| Compound | System | Theory | Remark | Result |
|---|---|---|---|---|
| a C dangling bond (backed by three Si) near the interface of SiO2 on the polar faces of 4H-SiC (model 3) | 0.8 Å into the 4H-SiC from interface 2, the C face, (000-1), of 4H-SiC against SiO2, total charge 0, reaction: C• + H2 → C-H + H | HSE06 | one path at one site in one model; this method missed its lab check | forward reaction barrier 0.59 eV; activation energy of the reverse reaction 0.55 eV; reaction energy 0.04 eV |
| an N dangling bond (backed by two Si and one Ga) near the interface of Si3N4 on the polar faces of GaN | 1.3 Å into the amorphous Si3N4 from interface 1, the Ga face, (0001), of GaN against Si3N4, total charge 0, reaction: N• + H2 → N-H + H | LC-ωPBE | one path at one site in one model; the start was held apart, and is no minimum; the H2 is bound to the site; the released atom ends up bonded, not free; a doubtful saddle; no saddle lies above both ends; not checked against measurements | forward reaction barrier 0.00 eV |
| Si dangling bond back-bonded to three O atoms near the interface of SiO$_2$ on Si$_{0.75}$Ge$_{0.25}$(001) strained to Si | 3.6 Å into the amorphous SiO2 from interface 2, total charge 0, reaction: Si-H + HCl → Si-Cl + H2 | r2SCAN+rVV10 | one path at one site in one model; not checked against measurements | forward reaction barrier 1.56 eV; activation energy of the reverse reaction 2.08 eV; reaction energy -0.52 eV |
| Si dangling-bond center with three Si-O back bonds near the interface of nitrided SiO$_2$ on (110)-oriented Si | 6.1 Å into the amorphous SiO2 from interface 1, total charge 0, reaction: Si• + H2 → Si-H + H | HISS | one path at one site in one model; the same calculation in HSE06 missed its lab check | forward reaction barrier 0.47 eV; activation energy of the reverse reaction 0.21 eV; reaction energy 0.25 eV |